First-principles data

compound	space group	theory	maximum ρλ over the transport axes [×10⁻¹⁶ Ω m²]
Sn₂Te₂Se	R3̄m, No. 166	r²SCAN+rVV10	27.3
IrPd2In3	Cmmm	r2SCAN	15.9
Ge₂Te₂S	Cmc2₁, No. 36	r²SCAN+rVV10	66.4
InAg₁₄Mg	Amm2, No. 38	r2SCAN	12.2